DFT results

Crystal & Symmetry & Case & Method & Remark & Surface energy [J/m2] & observed \\
\hline
K2Ge2SiO7 & P21, No. 4 & (101) slab & r²SCAN & - & 0.71 & - \\
AlWO4 & C2/m, No. 12 & (20-1) slab & r2SCAN+U & - & 0.98 & - \\
SiSe2 & Ibam, No. 72 & (010) slab & r²SCAN & - & 0.04 & - \\
ScHf5N3 & C2/m, No. 12 & (40-1) slab & r²SCAN & - & 2.08 & - \\
SiO2 & I-42d & (100) surface & r²SCAN & may be polar & 3.25 & SiO2 (phase not stated): mean surface energy = 0.3 J/m² \\
LiMg4RhF12 & I41md, No. 109 & (112) slab & r²SCAN & may be polar & 0.98 & - \\
Sr4O3(O2) & P4/mmm & (111) surface & r²SCAN & - & 0.64 & - \\
NaTa2N3 & P-3m1 & (01-12) surface & r²SCAN & - & 0.97 & - \\